Simulation summary

formula  case  theory  remark  result
thermal atomic layer deposition of ruthenium on Ru(0001) with ruthenium acetylacetonate (Ru(acac)3) followed by HI and then H<sub>2</sub>  doses: 10 Pa for 2 s then 100 Pa for 10 s then 100 Pa for 10 s, with 5 s purges, acac: acetylacetonate  a mean-field microkinetic model on rev-vdW-DF2 (worse than guessing on published processes)  this model missed its lab check; the model has no sink for the precursor's carbon, so any that stays limits growth; no growth of Ru, with solid C favoured; that may be false, as this functional puts deposition too far uphill; not yet steady  net areal density of Ru atoms added per cycle at 100 °C 0.0073 atoms/nm²
CBrI⁺ + H + 2e⁻ channel in electron ionization of gaseous CHBrI  -  ωB97M-V//ωB97X-D3(BJ)  not checked against measurements  thermochemical threshold at 0 K 12.30 eV
Ti_Si at the CoSi<sub>2</sub>(111) (Si-terminated)/TaN(0001) (WC-type, Ta-terminated) coincidence interface  energetically preferred site, 0.86 nm² of interface per solute atom, 7:12 surface cells matched at 10.9°, mismatch strain of -2.2% and -2.2% taken up by TaN  r2SCAN  an idealized interface, with no sites tried inside the TaN  distance from the Ti solute to the nearest Co atom 2.34 Å; distance from the Ti solute to the nearest Si atom 2.65 Å; Bader charge of the titanium solute 1.42 e; Hirshfeld spin moment of the Ti solute 0.00 Bohr magnetons; site volume of the Ti solute from Voronoi tessellation 14.4 Å^3
bare m-HfO<sub>2</sub>(001) surface  O atom (bonded to H and C, and to 2 Hf of the surface; donating an H bond to O) of intact adsorbed EtOH, coverage = 0.95/nm2  HSE06 ΔSCF on r²SCAN+rVV10 geometries  not checked against measurements; the surface is metastable, as it has a lower form; at best metastable, as a reacted form is lower  core-level O 1s binding-energy shift (relative to O bonded to H and C in gaseous EtOH) 0.62 eV